Calculated properties

Task: estimate the rev-vdW-DF2 result for adsorbed CH₃CH(CH₃)NCHCHNC(CH₂)CH₃ on Al/Ni-terminated NiAl(110) (remark: this method missed its lab check).
Answer: adsorption energy (negative values indicate binding) -2.53 eV and ΔE_f (vs. CH₄(g), NH₃(g), H₂(g)) 7.09 eV

Task: estimate the LAK on r2SCAN geometries result for an O atom (bonded to 2 In and 1 Zn; 3.79 Å from the defect) at an O vacancy holding one H (charge -1; as H on metal; the missing O was bonded to 2 Ga and 2 Zn; nearest metals Zn at 1.3 Å, Zn at 1.6 Å, Ga at 2.3 Å, In at 2.8 Å and Ga at 3.2 Å) in amorphous phase of InGaZnO₄ (3 K/ps quench) (remark: such values missed their lab check; a learned potential made the glass; it may ionize in a larger cell; metals trap two of the electrons, and in HSE06 such forms are almost never as stable as charge +1).
Answer: ¹⁷O C_Q 4.30 MHz

Task: estimate the r2SCAN+rVV10//rev-vdW-DF2 result for CH2C(O)CHCCHC adsorbed on Ru(0001) (remark: the same calculation in rev-vdW-DF2 missed its lab check).
Answer: ΔE_f (vs. CH₄(g), H₂O(g), H₂(g)) 5.75 eV

Q: What does ωB97M-V//ωB97X-D3(BJ) give for the exchange reaction Al(CH₃)₂Cl(g) + AlI₃(g) → Al(CH₃)₂I(g) + AlClI₂(g) (remark: not checked against measurements)?
A: The enthalpy of reaction at 298 K is 2.5 kJ mol⁻¹, the Gibbs free energy change for the reaction at 100 °C and 1 bar is -1.9 kJ mol⁻¹, the Gibbs free energy change for the reaction at 200 °C and 1 bar is -3.3 kJ mol⁻¹, the Gibbs free energy change for the reaction at 300 °C and 1 bar is -4.8 kJ mol⁻¹ and the Gibbs free energy change for the reaction at 400 °C and 1 bar is -6.2 kJ mol⁻¹.